Calculated properties

We ran r2SCAN on NbAlLi4O6 (space group C2) and found that its electron effective mass m* is 3.30 m0.
When Ag3Au4Ge (space group I4/mmm) is calculated with r2SCAN, the principal EFG component V_zz at the Ge site is 2.63 ×10²¹ V/m², the (V_xx − V_yy)/V_zz at the Ge site is 0.06, the magnitude of e²qQ/h at the Ge site is 12.5 MHz and the highest zero-field quadrupole resonance frequency of the Ge nuclei is 2.08 MHz.
When Y2CTe (space group R3m) is calculated with r2SCAN, the interband absorption onset energy is 0.57 eV, the solar absorptance of an opaque sample is 65 %, the VLT (10 nm film) is 48 %, the hyperbolic window width is 0.00 eV and the mean imaginary part of the interband dielectric function from 800 to 2500 nm is 5.5.
When NpYLi2Cl8 (space group P2/m) is calculated with r2SCAN+rVV10, the volume per atom is 25 Å³/atom.